First-principles data

Ni3Sn-type La3Al [P63/mmc]
functional: r2SCAN
heat of formation: -0.26 eV atom⁻¹

Ti3Mn2Ir [P4/mmm]
functional: r2SCAN
Ti 3d electron count per atom (filled states): 2.9
E<sub>F</sub>-referenced center of mass of the occupied Ti 3d partial DOS: -2.10 eV
Mn 3d electron count per atom (filled states): 6.0
E<sub>F</sub>-referenced center of mass of the occupied Mn 3d partial DOS: -1.61 eV
Ir 5d electron count per atom (filled states): 8.0
E<sub>F</sub>-referenced center of mass of the occupied Ir 5d partial DOS: -3.75 eV

Sr2Zn3Al [Cm]
functional: r2SCAN
44 component of the elastic stiffness tensor in Voigt notation: 25.6 GPa
55 component of the elastic stiffness tensor in Voigt notation: 19.2 GPa
66 component of the elastic stiffness tensor in Voigt notation: 26.9 GPa
15 component of the elastic stiffness tensor in Voigt notation: -1.6 GPa
25 component of the elastic stiffness tensor in Voigt notation: 10.6 GPa
35 component of the elastic stiffness tensor in Voigt notation: -8.4 GPa

Y-Pt-Ga compound Y<sub>2</sub>PtGa [P2<sub>1</sub>/m, No. 11]
functional: r2SCAN
bare intraband plasma frequency ħω_p: 3.13 eV
minimum unscreened ħω_p over polarizations: 2.57 eV
lowest bulk plasmon energy: 12.97 eV
−Re(ε)/Im(ε) at a wavelength of 633 nm: 0.35
solar absorptivity of the opaque material: 42 %
T<sub>lum</sub> (film thickness 10 nm): 34 %